Q: What does r2SCAN give for Ag2ZnP2O7 [P42/mnm]?
A: The average Ag Bader charge is 0.76 e, the average Zn Bader charge is 1.41 e, the average P Bader charge is 3.86 e and the average O Bader charge is -1.52 e.

Q: What does r2SCAN give for LiGeSe2 [P-1]?
A: The average Li Bader charge is 0.91 e, the average Ge Bader charge is 0.77 e and the average Se Bader charge is -0.84 e.

Task: estimate the r2SCAN+U result for Ba3CeCr2O9 [C2].
Answer: average Ba Bader charge 1.58 e, average Ce Bader charge 2.29 e, average Cr Bader charge 2.06 e and average O Bader charge -1.24 e

Q: What does r2SCAN+rVV10 give for C35H38O5 [P1]?
A: The average C Bader charge is 0.06 e, the average H Bader charge is 0.10 e and the average O Bader charge is -1.18 e.

Q: What does r2SCAN give for Ta2RhAu [P4/mmm]?
A: The average Ta Bader charge is 1.03 e, the average Rh Bader charge is -1.07 e and the average Au Bader charge is -1.00 e.

Q: What does r2SCAN give for YAc(BO3)2 [C2/c]?
A: The average Y Bader charge is 2.33 e, the average Ac Bader charge is 2.38 e, the average B Bader charge is 2.40 e and the average O Bader charge is -1.59 e.

Q: What does r2SCAN give for SrYAg2 [Amm2]?
A: The average Sr Bader charge is 1.29 e, the average Y Bader charge is 1.51 e and the average Ag Bader charge is -1.40 e.

Task: estimate the r2SCAN result for La5Ge3Se [P63/mcm].
Answer: average La Bader charge 1.39 e, average Ge Bader charge -1.88 e and average Se Bader charge -1.32 e

Task: estimate the r2SCAN+rVV10 result for the rubidium lanthanum cerium sulfide Rb2La2CeS6 [C2/m].
Answer: average Rb Bader charge 0.82 e, average La Bader charge 1.92 e, average Ce Bader charge 1.98 e and average S Bader charge -1.24 e

Task: estimate the r2SCAN+rVV10 result for Fr3P2 [C2/c].
Answer: average Fr Bader charge 0.68 e and average P Bader charge -1.02 e

Q: What does r2SCAN give for TiV4Fe5 intermetallic [P4/mmm]?
A: The average Ti Bader charge is 1.21 e, the average V Bader charge is 0.80 e and the average Fe Bader charge is -0.88 e.

Task: estimate the r2SCAN+U+rVV10 result for the cesium tungsten chloride CsW3Cl9 [P-3].
Answer: average Cs Bader charge 0.89 e, average W Bader charge 1.47 e and average Cl Bader charge -0.59 e